First-principles data

Q: What does MACE-MPA-0 (machine-learned potential) give for a nanosheet of WNbTe₂S₂?
A: The enthalpy of mixing from the two-dimensional end members NbWS₄ and NbWTe₄ of the same structure type is 8.816 meV/atom.

Q: What does PW91 give for a niobium-for-zirconium substitution in Ti₂ZrN₃ (P3̄m1) (substituted fraction x = 1/4) (remark: doubtful: it includes the strain energy of another functional's geometry)?
A: The substitution energy E_sub is 1.30 eV.

Task: estimate the DFT (PBEsol) result for a (0001)-oriented Sn₃Pt₂ surface (P6₃/mmc) (13.0 Å thick layer).
Answer: density of states within about 0.2 eV of the Fermi energy 0.430 states/eV per atom

Task: estimate the DFT (PBEsol) result for Ga₂B₃N₂P₃ (Cm).
Answer: cell volume per atom 12.2 Å3/atom

Task: estimate the r2SCAN meta-GGA result for a (112̄0)-oriented MoTaCN surface (P3m1) (5.9 Å thick layer).
Answer: workfunction 3.78 eV

Q: What does DFT (PBEsol) give for a (001)-oriented PdCo surface (C2/m) (4.4 Å thick layer)?
A: The net magnetization is 1.20 μB/atom.

Task: estimate the r2SCAN meta-GGA result for a bismuth-for-tin substitution (site 1 of 2) in SnK₂GeSb₂ (P3m1) (substituted fraction x = 1/8).
Answer: a 4.302 Å, lattice parameter c 26.07 Å, ⟨d_NN⟩ (dopant site, 3-fold coordination) 2.948 Å and volume change per atom 0.868 %

Task: estimate the BLYP result for the (111) surface of fcc Ir (Fm-3m) (4.5 Å film).
Answer: density of states within about 0.2 eV of the Fermi energy 1.499 states/eV per atom

Q: What does DFT (PBEsol) give for Co₃Ti₃Si₂Ge (P6̄)?
A: The cell volume per atom is 12.8 Å3/atom.

Q: What does DFT (PBE) give for the (11-20) surface of LiAlPI (R3m) (6.3 Å film) (remark: doubtful: the cells may differ in a second way, such as a distortion that only some of them made, so their differences needn't come from the stated change)?
A: The specific surface energy is -0.22 J/m^2.

Task: estimate the rev-vdW-DF2 result for a nanosheet of α-GeS (1-layer) (remark: doubtful).
Answer: unit-cell parameter b 4.415 Å

Task: estimate the PET-OMAD-S (machine-learned potential) result for the (10-10) surface of Hf3CN2 (P-3m1) (8.4 Å film).
Answer: specific surface energy 3.02 J/m^2

Q: What does DFT-LDA give for a neutral Si vacancy in SiGe (Pmma) (under +3% of biaxial strain in the (010) plane ({110} on the underlying cubic axes), 32-atom cell, Si-rich) (remark: doubtful: it includes the strain energy of another functional's geometry)?
A: The E_f is 3.48 eV.

Q: What does DFT (PBE) give for Ni2ZnGa (P4/mmm)?
A: The density of states within about 0.2 eV of the Fermi energy is 0.524 states/eV per atom and the mean magnitude of the group velocity on the Fermi surface is 5.332 10⁵ m/s.

Q: What does r2SCAN+rVV10 give for Ti₂TaSe₆ (C2/m)?
A: The density of states within about 0.2 eV of the Fermi energy is 0.409 states/eV per atom.

Q: What does DFT (PBEsol) give for a (010)-oriented SnAg₃P₇ surface (P2₁/m) (16.5 Å thick layer)?
A: The calculated band gap is 0.24 eV.